Simulation summary

Within LAK on r2SCAN geometries, an O atom (bonded to 3 In and 1 Ga; 2.95 Å from the defect) at an O vacancy holding one H (charge -1; as H on metal; the missing O was bonded to 2 Ga and 2 Zn; nearest metals Zn at 1.3 Å, Zn at 1.6 Å, Ga at 2.3 Å, In at 2.8 Å and Ga at 3.2 Å) in a-InGaZnO$_4$ model prepared by cooling at 3 K/ps (remark: such values missed their lab check; a learned potential made the glass; it may ionize in a larger cell; metals trap two of the electrons, and in HSE06 such forms are almost never as stable as charge +1) is found to have a C_Q(¹⁷O) of -2.42 MHz.
Within r²SCAN, an O atom (bonded to 3 Ga; 3.50 Å from the defect) at interstitial H (charge -1; as a hydroxyl; nearest metals In at 2.6 Å, In at 2.8 Å, Ga at 2.9 Å, Ga at 3.0 Å and Ga at 3.4 Å) in amorphous oxide of In and Ga in the atomic ratio 1:2 (remark: such values missed their lab check; a learned potential made the glass; metals trap two of the electrons, and in HSE06 such forms are almost never as stable as charge +1) is found to have a C_Q(¹⁷O) of 6.12 MHz and a quadrupolar asymmetry parameter η$_Q$ of 0.13.
Within HSE06 on r2SCAN geometries, an O atom (bonded to 2 In and 1 Zn at 2.01 to 2.12 Å) in a-In–Ga–Zn–O with cation ratio In:Ga:Zn = 3:1:2 (melt-quench model no. 5, without defects) (remark: such values missed their lab check; a learned potential made the glass) is found to have a C_Q(¹⁷O) of 5.79 MHz.
An O atom (bonded to 1 In and 2 Ga; 3.21 Å from the defect) at an O vacancy holding one H (charge -1; as H on metal; the missing O was bonded to 2 Ga and 1 Zn; nearest metals Zn at 1.9 Å, Ga at 2.0 Å, Ga at 2.7 Å, Ga at 3.2 Å and In at 3.4 Å) in a-In–Ga–Zn–O with cation ratio In:Ga:Zn = 1:3:2 was studied in HSE06 on r2SCAN geometries (remark: such values missed their lab check; a learned potential made the glass; metals trap two of the electrons, and in HSE06 such forms are almost never as stable as charge +1), where its C_Q(¹⁷O) equals 5.35 MHz.
Within r²SCAN, an O atom (of a hydroxyl; neighbours Zn at 1.97 Å (which has 4 O), In at 2.11 Å (5 O); H at 0.967 Å; 0.97 Å from the defect) at interstitial H (charge +1; as a hydroxyl; nearest metals Zn at 2.5 Å, In at 2.6 Å, Ga at 2.6 Å, In at 3.3 Å and Ga at 3.4 Å) in a-In–Ga–Zn–O with cation ratio In:Ga:Zn = 4:2:3 (remark: such values missed their lab check; a learned potential made the glass; includes a lasting rearrangement of the glass) is found to have a C_Q(¹⁷O) of -6.16 MHz and a quadrupolar asymmetry parameter η$_Q$ of 0.64.
An O atom (bonded to 3 In and 1 Zn; 2.82 Å from the defect) at an O vacancy holding two H (charge 0; as two H on metals; the missing O was bonded to 1 In, 1 Ga and 2 Zn; nearest metals In at 1.9 Å, Ga at 2.0 Å, Zn at 2.1 Å, Zn at 2.2 Å and Zn at 3.6 Å) in a-In–Ga–Zn–O with cation ratio In:Ga:Zn = 2:1:1 was studied in LAK on r2SCAN geometries (remark: such values missed their lab check; a learned potential made the glass), where its C_Q(¹⁷O) equals -2.02 MHz.
An O atom (bonded to 4 In at 2.15 to 2.30 Å) in amorphous In-Ga-Zn oxide (In:Ga:Zn = 5:1:3) (defect-free, quenched sample 1) was studied in LAK on r2SCAN geometries (remark: such values missed their lab check; a learned potential made the glass), where its C_Q(¹⁷O) equals 2.49 MHz.
Within r²SCAN, an O atom (bonded to 3 In; 3.21 Å from the defect) at an O vacancy (charge +2; the missing O was bonded to 4 In; nearest metals In at 2.3 Å, In at 2.5 Å, In at 2.5 Å, In at 2.6 Å and In at 3.1 Å) in amorphous In$_2$O$_3$ (a-In$_2$O$_3$) (remark: such values missed their lab check; a learned potential made the glass) is found to have a C_Q(¹⁷O) of 4.46 MHz and a quadrupolar asymmetry parameter η$_Q$ of 0.26.